First-principles data

orthorhombic perovskite SrHfO$_{3}$ in Pnma by vdW-DF3-opt2 => unit-cell edge length a 5.801 Å, lattice parameter b 8.163 Å, cell parameter along the c axis 5.765 Å; vs lab value: a = 4.069 Å (perovskite, pseudocubic cell, on the paper's own axes)
VOCl in Pmmn by PBE+D3 (remark: in its own antiferromagnetic order) => magnetization M 0.0 Bohr magnetons per atom